According to rev-vdW-DF2, the reaction NiHCl* + H* → NiCl* + H2* on the Al/Ni-terminated NiAl(110) surface has a Ni-H distance in the transition state (breaking bond) of 1.89 Å, a H-H distance in the transition state (forming bond) of 0.96 Å, a magnitude of the transition state's imaginary frequency (rigid slab) of 27 cm-1, a net Bader charge on the adsorbate in the transition state of -1.09 e and a zero-point correction to the forward barrier of -0.02 eV.